interstitial H near the interface of SiO2 on relaxed Si0.25Ge0.75(001), 2.8 Å into the amorphous SiO2 from interface 2, bonded to 1 Ge at charge +1, bonded to 1 H at charge -1, Fermi level at the VBM of Si0.25Ge0.75, against H2 molecules by DFT-r2SCAN (remark: one site in one model; its depth differs with its charge; not checked against measurements) → formation energy (charge +1) 0.97 eV
elementary step PF₂O* + * → PFO* + F* on Rh(100) by harmonic transition-state theory on optB88-vdW//rev-vdW-DF2 (remark: the same calculation in rev-vdW-DF2 missed its lab check on barriers) → log10 of the forward rate constant in s⁻¹ (200 °C) 2.9, log10 of the forward rate constant in s⁻¹ (300 °C) 4.6, log10 of the forward rate constant in s⁻¹ (400 °C) 5.8, log10 of the backward rate constant in s⁻¹ (300 °C, per site at unit coverages) 5.1
product complex of the gas-phase abstraction Al(N(CH3)2)3 + NH2 → Al(CH3NCH2)(N(CH3)2)2 + NH3, total electron spin 1/2 by ωB97M-V//ωB97X-D3(BJ) (remark: not checked against measurements) → enthalpy at 298 K relative to the separated reactants -170.9 kJ/mol
MgAl2O4 spinel (Fd-3m), Ba on Al's site, with the pure elements as reservoirs by rev-vdW-DF2 with HSE06 band edges (remark: not converged with the cell's size; not checked against measurements) → formation energy with Fermi level in mid gap 6.94 eV, most stable charge with Fermi level in mid gap -1 e
Ca-doped InAs (F-43m, 6.25% of In sites substituted, 1.1×10²¹ cm⁻³), non-SOC calculation, ordered array of charge-neutral dopants, undoped r2SCAN+rVV10 cell parameters by DFT-r2SCAN (remark: not checked against measurements) → dopant scattering potential for holes (rms matrix element times cell volume, between states 0.73 Å⁻¹ apart and 0.26 eV from the band edge) 32 eV Å³
Ge adatom on Mo(211) by transition-state theory on RPBE with r2SCAN+rVV10's prefactor (remark: the same calculation in r2SCAN+rVV10 missed its lab check on barriers) → rate per path of hopping in the second easiest direction (25 °C) 3.5e-13 s⁻¹, rate per path of hopping in the second easiest direction (100 °C) 3.5e-08 s⁻¹, rate per path of hopping in the second easiest direction (250 °C) 0.018 s⁻¹, rate per path of hopping in the second easiest direction (400 °C) 26 s⁻¹
bare (100) facet of MgO, ligand transfer O* + COCl2 → O-COCl* + Cl*, which hands Cl to a top Mg atom (originally bonded to 5 O), surface unit cell of 1.41 nm² by r2SCAN+rVV10 → length of the new Cl-Mg bond in the product 2.36 Å, length of the new C-O bond in the product 1.32 Å
amorphous Al2O3 on amorphous InGa3Zn2O8, Ga atom (bonded to 4 O at 1.85 to 1.92 Å and 1 H at 1.95 Å; bonded to the added H; 1.0 Å into the amorphous InGa3Zn2O8 from the interface) at an O vacancy with added 2 H (charge +2; 0.1 Å into the amorphous Al2O3 from the interface) in a stack by PBEsol ΔSCF on HSE06 geometries (remark: atoms' shifts narrowly missed their lab check; one small model of the interface; includes a wider rearrangement of the stack) → core-level Ga 2p binding-energy shift (relative to the mean line inside the amorphous InGa3Zn2O8 without the defect) 0.56 eV, initial-state part of the Ga 2p shift (relative to the mean line inside the amorphous InGa3Zn2O8 without the defect) 0.58 eV, final-state (screening) part of the Ga 2p shift (relative to the mean line inside the amorphous InGa3Zn2O8 without the defect) -0.02 eV
adsorbate-free Cu(100), C atom (bonded to 3 H and C; one of 2 alike) of intact adsorbed Ru(EtCp)2, coverage 0.99 × 10¹⁴ cm⁻² by RPBE ΔSCF on r2SCAN+rVV10 geometries (remark: its lab check passed, but had no case like this; partly dissociated, with a bond stretched by over 18%) → core-level C 1s binding energy (from the Fermi level, calibrated to one measured line) 285.19 eV
the aqueous cleavage of the Si-N bond of Si(NH2)2(OH)-NHSiH3 (a cluster model of silicon nitride) by NH2OH (by its O), 3 further explicit waters, etchant at 1 mol/L, associative path by r2SCAN-D4/SMD//B3LYP-D4 (remark: this method missed its lab check) → Gibbs energy of the third intermediate relative to the separated reactants (adduct, 25 °C) 35.2 kJ/mol
ruthenium (Ru) (P6₃/mmc), (0001) cleavage with Y replacing Ru atoms at the fracture plane, 3.95 Y atoms/nm² (1 per 4 primitive surface cells), charge-neutral supercell, cleaved between atomic layers 2.13 Å apart by r2SCAN+rVV10 on r2SCAN geometries (remark: not checked against measurements) → relaxed work of separation (both faces together) 4.72 J/m²
Mg at the Σ9 (114)[1-10] symmetric tilt grain boundary in bcc W, substituting for W, 1.17 solute atoms per nm² by r2SCAN + Landauer transport (remark: this method missed its lab check on pure metals' clean boundaries; may not be converged) → specific resistance added to the clean boundary's 0.060 fΩ m², specific resistance 1.38 fΩ m², mean electron reflection probability 54.5 %, Landauer conductance per area 0.3953 ×10¹⁵ S/m²
silicon vacancy near the interface between SiO₂ and Si₀.₇₅Ge₀.₂₅(110) strained to the Si lattice, 8.7 Å deep in Si₀.₇₅Ge₀.₂₅, measured from interface 1, 4-fold coordinated by Si by DFT-HSE06 (remark: one site in one model; a nearby site is lower; a lower state of another sort isn't counted; this method missed its lab check) → transition level above valence band of amorphous SiO2 (-1/-2) 4.41 eV, transition level below conduction band of amorphous SiO2 (-1/-2) 3.06 eV
bare rutile TiO2(110), reaction H2O → OH* + H* (dissociative adsorption), 1.15 nm² cell by HSE06-D3(BJ)//r2SCAN+rVV10 (remark: r2SCAN+rVV10 missed its lab check on barriers; sensitive to the slab's thickness) → activation barrier (from the adsorbed state) 0.22 eV, transition-state energy (relative to the separated reactants) -0.84 eV, reverse barrier 0.38 eV
niobium disilicide (NbSi₂) (P6₂22), vacancy-assisted Rh migration, on the Si sublattice, in a pair with one Si vacancy by PBEsol on r2SCAN geometries (remark: the same calculation in r2SCAN missed its lab check) → activation energy of diffusion at a fixed vacancy concentration 0.52 eV
amorphous InGaO_x (In/Ga = 1/1), O atom (bonded to 3 Ga; 3.95 Å from the defect) at interstitial H (charge +1; as a hydroxyl; nearest metals Ga at 2.4 Å, Ga at 2.4 Å, In at 2.8 Å, In at 2.9 Å and Ga at 3.0 Å) by LAK on r2SCAN geometries (remark: such values missed their lab check; a learned potential made the glass; includes a lasting rearrangement of the glass) → quadrupole coupling C_Q of ¹⁷O 4.72 MHz
one Re adatom on free-standing monolayer h-BN with a tetravacancy (one N and its three neighbours removed) whose 6 rim atoms each hold one H by RPBE on r2SCAN+rVV10 geometries (remark: not checked against measurements; a trap on the path costs more to leave; assumes that the spin changes freely) → barrier to pass through the sheet from where it lands 1.56 eV
amorphous In-Ga-Zn oxide (In:Ga:Zn = 2:1:1), O atom (neighbours In at 2.05 Å (which has 5 O), In at 2.09 Å (6 O), In at 2.29 Å (4 O); 2.26 Å from the defect) at an O vacancy with one H 3.4 Å away (charge -1; as H on metal; the missing O was bonded to 3 In and 1 Zn; the metals nearest to the vacant site are Ga at 1.6 Å, In at 1.7 Å, In at 2.4 Å, Zn at 3.0 Å and In at 3.6 Å) by DFT-r2SCAN (remark: such values missed their lab check; a learned potential made the glass; metals trap two of the electrons, and in HSE06 such forms are almost never as stable as charge +1) → quadrupole coupling C_Q of ¹⁷O 5.58 MHz, field-gradient asymmetry η 0.60
unmodified NiAl (110) surface, ordered monolayer of the amine C8H19N (R-NH2 → RNH2*, R = octyl), areal density 4.33 nm⁻², 1-molecule supercell by rev-vdW-DF2 → number of gauche bonds in the tails 0 per cell, mean number of bonds to the surface 1 per molecule, bond length from the molecule's N to the surface's Al 2.13 Å
amorphous GaZnO_x (Ga/Zn = 1/5), Zn atom (bonded to 4 O; 2.43 Å from the defect) at an O vacancy holding two H (charge +2; as one H on metal and a hydroxyl; the missing O was bonded to 1 Ga and 3 Zn; nearest metals Ga at 1.7 Å, Zn at 2.1 Å, Zn at 2.1 Å, Zn at 2.3 Å and Zn at 3.4 Å) by LAK on r2SCAN geometries (remark: such values missed their lab check; a learned potential made the glass) → quadrupole coupling C_Q of ⁶⁷Zn 18.4 MHz
ferroelectric orthorhombic HfO₂ (space group Pca21) with 1.56% of the anion sites occupied by S, supercell of Hf₃₂O₆₃S, σij = 0 for all components by DFT (LDA) → mean static permittivity (at fixed strain) 21.5, static permittivity along the long axis a (at fixed strain) 19.4, static permittivity along b (at fixed strain) 23.8, static permittivity along the polar axis c (at fixed strain) 21.2
O interstitial in amorphous Ga-Zn-O (Ga:Zn = 1:1), average over sites by HSE06 (relaxed in HSE06) (remark: a learned potential made the glass; not checked against measurements, and a related check on crystals missed) → effective correlation energy U -0.62 eV
SiH₃SiH₂SiH₂ adsorbed on Si-terminated TaSi₂(10-12) precovered with 6.5 I per nm², 1.53 nm² surface supercell by RPBE//rev-vdW-DF2 (remark: the same calculation in rev-vdW-DF2 missed its lab check on clean surfaces; an adsorbed state may be short-lived; the search may have missed a lower arrangement of the layer) → formation energy (against SiH4(g) and H2(g)) 2.22 eV, change in adsorption energy from the clean surface (positive if weaker) 2.59 eV
zircon (ZrSiO₄), point defect V_Si, charge 0, spin 1, about C1 symmetry, nucleus: O with 1 Si at 1.63 Å and 2 Zr at 2.16 to 2.24 Å, 3.32 Å from the atom with the most spin by r2SCAN on HSE06 geometries (remark: a lower, rearranged state exists; the state is in doubt) → quadrupole coupling eQVzz/h of ¹⁷O -2.37 MHz, net spin on the atom (in its Voronoi cell) 0.017 electrons
monoclinic ZrO2 (P21/c), Ca on Zr's site next to Si on Zr's site, charge -1, spin 1/2, about C1 symmetry, nucleus: Zr with 7 O at 2.07 to 2.26 Å, 2.26 Å from the atom with the most spin by DD-PBE0 on HSE06 geometries (remark: this charge is never the stable one; the isotropic part is numerically unsure by about 3 MHz; the isotropic part lacks core polarization) → isotropic ⁹¹Zr hyperfine coupling a 11.2 MHz
cubic gallium phosphide, nearest-neighbor Hᵢ–Si_Ga pair, charge 0, C3v symmetry, local vibrational mode: the highest of 4, mainly a stretch of Si-H by DFT-r2SCAN → isotope shift of the harmonic wavenumber (D in place of the defect's H) -518.0 cm-1, harmonic H/D wavenumber ratio (D in place of the defect's H) 1.396, isotope shift of the harmonic wavenumber (³⁰Si in place of ²⁸Si at the defect's Si) -1.5 cm-1
amorphous InZnO_x (In/Zn = 5/1), In atom (bonded to 6 O; 2.44 Å from the defect) at an O vacancy holding one H (charge +1; as H on metal; the missing O was bonded to 4 In; nearest metals In at 2.0 Å, In at 2.4 Å, In at 2.4 Å, In at 2.9 Å and In at 3.4 Å) by LAK on r2SCAN geometries (remark: such values missed their lab check, which had only other elements; a learned potential made the glass) → quadrupole coupling C_Q of ¹¹⁵In 174 MHz
clean α-Al₂O₃(0001) surface, etch step HBr(g) → Br (on 1 Al) + H (on 1 O), with the surface's O-Al and O-Al formed (HBr splitting its H-Br bond, starting over Al and O), surface unit cell of 1.37 nm² by r2SCAN+rVV10 → zero-point correction to the reaction energy (from the separated reactants to the product) 0.18 eV
gas-phase dissociation SePhCl⁺ → SeCl + Ph⁺ by ωB97M-V//ωB97X-D3(BJ) (remark: not checked against measurements) → dissociation energy at 0 K 2.99 eV
α-quartz SiO2(0001) with 9.7 geminal silanols per nm², band of the Si-O stretch of OH bonded to Si (the lower in wavenumber of 2 such; one mode per cell) at the reacting site after the step O-H* + SiMe3(NMe2) → O-SiMe3* + HNMe2, 1.4 nm² cell by r2SCAN+rVV10 (remark: the product may have lower forms) → mean length of the stretching bonds 1.616 Å, Cartesian force constant between the bond's two atoms (along the bond) 27.6 eV/Å²
BiSbTe₃ (P2/m), point defect Er_Sb, chemically ordered alloy, elemental reservoirs (Δμi = 0 for all species) by rev-vdW-DF2 with HSE06 band edges (remark: an unsure finite-size correction; the guest's 4f shell is frozen; not checked against measurements) → formation energy with Fermi level in mid gap -2.89 eV, most stable charge with Fermi level in mid gap 0.00 e
the reaction CH3CCHC(CH3)O* → CH3C(O)CHCCH2* + H* on Al/Ru-terminated RuAl(110) by harmonic transition-state theory on RPBE//rev-vdW-DF2 → log10 of the forward rate constant in s⁻¹ (200 °C) 10.8, log10 of the forward rate constant in s⁻¹ (300 °C) 11.1, log10 of the forward rate constant in s⁻¹ (400 °C) 11.4, log10 of the backward rate constant in s⁻¹ (300 °C, per site at unit coverages) 7.7